| Formula | Symmetry | Theory | Result |
|---|---|---|---|
| NaPu₅Cl₁₂ | C2/m, monoclinic | r2SCAN+rVV10 | Pu–Cl nearest-neighbor distance 2.88 Å; Na–Cl nearest-neighbor distance 2.91 Å |
| HfNbCS | P6̄m2, hexagonal | DFT-r2SCAN | Hf–C nearest-neighbor distance 2.25 Å; Nb–C nearest-neighbor distance 2.25 Å; Nb–S nearest-neighbor distance 2.60 Å; Hf–S nearest-neighbor distance 2.67 Å |
| Co₅RhSe₁₂ | C2/m, monoclinic | r2SCAN+rVV10 | Co–Se nearest-neighbor distance 2.35 Å; Rh–Se nearest-neighbor distance 2.46 Å |
| SrMg₃Rh | Pm3̄m, cubic | DFT-r2SCAN | Mg–Rh nearest-neighbor distance 2.52 Å; Sr–Mg nearest-neighbor distance 3.57 Å |
| TiZn | P4/mmm, tetragonal | DFT-r2SCAN | Ti–Zn nearest-neighbor distance 2.78 Å |
| Cu3Pd3Te8 | R-3m | r2SCAN+rVV10 | Cu–Te nearest-neighbor distance 2.53 Å; Pd–Te nearest-neighbor distance 2.70 Å |
| Mg₁₂RuIn₆ | R3̄, rhombohedral | DFT-r2SCAN | Mg–Ru nearest-neighbor distance 2.86 Å; Ru–In nearest-neighbor distance 2.95 Å; Mg–In nearest-neighbor distance 2.96 Å |
| Y₂CoInC | P4/mmm, tetragonal | DFT-r2SCAN | Co–C nearest-neighbor distance 1.86 Å; Y–C nearest-neighbor distance 2.56 Å; Y–In nearest-neighbor distance 3.16 Å |
| TiNi3Ge2 | P63/mmc | DFT-r2SCAN | Ni–Ge nearest-neighbor distance 2.33 Å; Ti–Ni nearest-neighbor distance 2.65 Å |
| Cr₃Te₂S₂ | C2/m, monoclinic | DFT-r2SCAN | Cr–S nearest-neighbor distance 2.39 Å; Cr–Te nearest-neighbor distance 2.81 Å |
| Fe₂PtO₆ | Pnnm, orthorhombic | r2SCAN+U | Fe–O nearest-neighbor distance 1.89 Å; Pt–O nearest-neighbor distance 1.96 Å |
| Y₂PdIn₃ | Pmm2, orthorhombic | DFT-r2SCAN | Pd–In nearest-neighbor distance 2.69 Å; In–In nearest-neighbor distance 2.83 Å; Y–Pd nearest-neighbor distance 3.10 Å; Y–In nearest-neighbor distance 3.14 Å |
| K₂BeMnCl₆ | R32, rhombohedral | r2SCAN+U+rVV10 | Be–Cl nearest-neighbor distance 1.93 Å; Mn–Cl nearest-neighbor distance 2.29 Å; K–Cl nearest-neighbor distance 3.04 Å |
| In₅Ga₂Sn₂ | C2/m, monoclinic | DFT-r2SCAN | In–Ga nearest-neighbor distance 2.76 Å; Ga–Sn nearest-neighbor distance 2.96 Å; In–In nearest-neighbor distance 3.22 Å |
| Zr₅Ru₄Al | P4/mmm, tetragonal | DFT-r2SCAN | Zr–Ru nearest-neighbor distance 2.81 Å; Zr–Al nearest-neighbor distance 2.96 Å |
| YAsTe | P4/nmm, tetragonal | r2SCAN+rVV10 | As–As nearest-neighbor distance 2.87 Å; Y–As nearest-neighbor distance 3.06 Å; Y–Te nearest-neighbor distance 3.07 Å |